WC gives Rb4I3BrF4 in Amm2 (+1.5% uniaxial strain along [001], other dimensions held) an energy relative to the unstrained cell of 1.416 meV/atom and a uniaxial stress, positive in tension of 1.039 GPa.

r²SCAN gives Cd₃MgO₄ in P4̄3m, cubic a computed band gap of 0.86 eV.

PET-OMat-S (machine-learned potential) predicts that Ag₂Cl₆PbSr in R3̄, rhombohedral has an elastic constant C44 of 6.28 GPa, a Poisson's ratio (Hill average) of 0.400, a longitudinal speed of sound in a polycrystal of 2.850 km/s, a transverse speed of sound in a polycrystal of 1.163 km/s and an elastic Debye temperature of 125.8 K.

HSE06 gives Ca2LuWO6 in C2/m (remark: doubtful: the cells may be in different spin or electronic states, so their differences needn't come from the stated change; without LO-TO splitting) a highest zone-center phonon frequency of 809 cm⁻¹.